Simulation summary

ZnB₂SiO₆ (space group R3̄) by HSE06 => mass density 4.250 g cm⁻³, average distance from each atom to its closest neighbor 1.491 Å, lattice constant a 4.495 Å, cell parameter along the c axis 14.14 Å, ⟨d⟩ from the Zn site to its 6 NNs 2.143 Å
Ti₂N₂O (space group Cmc2₁) by r²SCAN => mass density 2.837 g cm⁻³, average distance from each atom to its closest neighbor 1.847 Å, lattice constant a 10.04 Å, lattice constant b 6.013 Å, cell parameter along the c axis 5.418 Å, ⟨d⟩ from the Ti site to its 4 NNs 1.884 Å
BaMg₂PAs (space group P3m1) by r²SCAN => mass density 3.729 g cm⁻³, average distance from each atom to its closest neighbor 2.776 Å, lattice constant a 4.421 Å, cell parameter along the c axis 7.679 Å, ⟨d⟩ from the Ba site to its 6 NNs 3.318 Å
ZrZnAg₂ (space group I4̄m2) by r²SCAN => mass density 8.847 g cm⁻³, average distance from each atom to its closest neighbor 2.831 Å, lattice constant a 4.624 Å, cell parameter along the c axis 6.537 Å, ⟨d⟩ from the Zn site to its 12 NNs 2.977 Å
potassium tetrachloropalladate(II) (K₂PdCl₄) (space group P4/mmm) by r²SCAN => mass density 2.664 g cm⁻³, average distance from each atom to its closest neighbor 2.578 Å, lattice constant a 7.062 Å, cell parameter along the c axis 4.080 Å, ⟨d⟩ from the Pd site to its 4 NNs 2.317 Å; vs experiment: density 2.67 g/cm³ (flotation), a = 7.05, c = 4.11 Å (H1_5 type)
ZrTaSi2O7 (space group C2) by r²SCAN => mass density 5.604 g cm⁻³, average distance from each atom to its closest neighbor 1.714 Å
Cd2MgSeTe2 (space group P3m1) by r²SCAN => mass density 4.979 g cm⁻³, average distance from each atom to its closest neighbor 2.709 Å, lattice constant a 4.517 Å, cell parameter along the c axis 11.01 Å, ⟨d⟩ from the Mg site to its 4 NNs 2.726 Å
VAlC₂ (space group P3m1) by r²SCAN => mass density 3.885 g cm⁻³, average distance from each atom to its closest neighbor 1.952 Å, lattice constant a 3.428 Å, cell parameter along the c axis 4.280 Å, ⟨d⟩ from the V site to its 4 NNs 1.971 Å
Cu₂Ni₂AgAuIn₄ (space group Cm) by PBEsol => mass density 9.800 g cm⁻³, average distance from each atom to its closest neighbor 2.563 Å, lattice constant a 12.90 Å, lattice constant b 4.335 Å, cell parameter along the c axis 7.517 Å, lattice parameter β (conventional cell) 125.6 degrees
WNi₂Al (space group P4/mmm) by r²SCAN => mass density 11.04 g cm⁻³, average distance from each atom to its closest neighbor 2.505 Å, lattice constant a 2.709 Å, cell parameter along the c axis 6.730 Å, ⟨d⟩ from the Al site to its 12 NNs 2.542 Å
ZrTa₂PdZn₂ (space group I4mm) by r²SCAN => mass density 11.36 g cm⁻³, average distance from each atom to its closest neighbor 2.748 Å, lattice constant a 4.882 Å, cell parameter along the c axis 16.93 Å, mean separation ⟨d⟩ between zirconium and its 8 closest neighbors 2.831 Å, mean separation ⟨d⟩ between tantalum and its 8 closest neighbors 2.796 Å
SrSbBiO₆ (space group P312) by r²SCAN => mass density 6.212 g cm⁻³, average distance from each atom to its closest neighbor 2.074 Å, lattice constant a 5.434 Å, cell parameter along the c axis 5.375 Å, ⟨d⟩ from the Bi site to its 6 NNs 2.107 Å
KBiSSe (space group R3m) by r²SCAN => mass density 5.160 g cm⁻³, average distance from each atom to its closest neighbor 2.974 Å, lattice constant a 4.204 Å, cell parameter along the c axis 22.65 Å, ⟨d⟩ from the K site to its 6 NNs 3.253 Å
ZrSi2CGe2 (space group Imm2) by r²SCAN => mass density 4.498 g cm⁻³, average distance from each atom to its closest neighbor 2.180 Å, lattice constant a 3.234 Å, lattice constant b 3.870 Å, cell parameter along the c axis 17.97 Å, ⟨d⟩ from the Zr site to its 2 NNs 2.192 Å
Ta₂Nb₂As₅P₃ (space group P1) by r²SCAN => mass density 8.093 g cm⁻³, average distance from each atom to its closest neighbor 2.547 Å, lattice constant a 4.892 Å, lattice constant b 6.737 Å, cell parameter along the c axis 6.987 Å, mean separation ⟨d⟩ between arsenic and its 6 closest neighbors 2.691 Å
K₂LaTlI₆ (space group R3) by r²SCAN => mass density 3.953 g cm⁻³, average distance from each atom to its closest neighbor 3.279 Å, lattice constant a 8.712 Å, cell parameter along the c axis 22.68 Å, ⟨d⟩ from the La site to its 6 NNs 3.189 Å
Zr3Ag (space group Pm-3n) by r²SCAN => mass density 7.417 g cm⁻³, average distance from each atom to its closest neighbor 2.856 Å, lattice constant a 5.549 Å, ⟨d⟩ from the Ag site to its 12 NNs 3.102 Å
Cu₂CdSnS₂Te₂ (space group Fmm2) by r²SCAN => mass density 5.523 g cm⁻³, average distance from each atom to its closest neighbor 2.451 Å, lattice constant a 8.354 Å, lattice constant b 8.376 Å, cell parameter along the c axis 11.65 Å, mean separation ⟨d⟩ between sulfur and its 4 closest neighbors 2.441 Å
PbSnS₂ (space group P4/nmm) by PBEsol => mass density 6.571 g cm⁻³, average distance from each atom to its closest neighbor 2.866 Å, lattice constant a 4.110 Å, cell parameter along the c axis 11.67 Å, ⟨d⟩ from the Pb site to its 6 NNs 2.928 Å; vs experiment: PbSnS2 (teallite, Pnma): density 6.36 g/cm³
La₆Al₂O (space group Fm3̄m) by r²SCAN => mass density 5.799 g cm⁻³, average distance from each atom to its closest neighbor 2.747 Å, lattice constant a 10.11 Å, average distance from the La site to its first coordination shell 2.510 Å
Sr₂Sn₄SbAs₃ (space group Cm) by r²SCAN => mass density 5.662 g cm⁻³, average distance from each atom to its closest neighbor 2.886 Å, lattice constant a 18.35 Å, lattice constant b 4.311 Å, cell parameter along the c axis 7.461 Å, lattice parameter β (conventional cell) 97.88 degrees
PtPbF₆ (space group R3̄) by r²SCAN => mass density 6.805 g cm⁻³, average distance from each atom to its closest neighbor 2.010 Å, cell parameter along the c axis 15.40 Å, ⟨d⟩ from the Pt site to its 6 NNs 1.944 Å; vs experiment: PtPbF6 (BaGeF6 type, R-3m): density 7.98 g/cm³ (powder)
SnZr₃ (space group I4/mmm) by r²SCAN => mass density 7.215 g cm⁻³, average distance from each atom to its closest neighbor 3.075 Å, lattice constant a 4.349 Å, cell parameter along the c axis 9.550 Å, ⟨d⟩ from the Sn site to its 12 NNs 3.178 Å
BaSrCrTaO₆ (space group F4̄3m) by HSE06 (remark: not the ground state) => mass density 7.286 g cm⁻³, average distance from each atom to its closest neighbor 2.151 Å, lattice constant a 7.963 Å, mean separation ⟨d⟩ between strontium and its 12 closest neighbors 2.815 Å, mean separation ⟨d⟩ between barium and its 12 closest neighbors 2.815 Å